DFT results

We ran r²SCAN on Y$_2$Ir$_4$GaSn$_3$ intermetallic in P$\bar{4}$m2, tetragonal and found that its bulk over shear modulus is 10.6, its transverse sound speed is 1.11 km/s, its mean sound speed is 1.27 km/s and its Debye temperature is 138 K.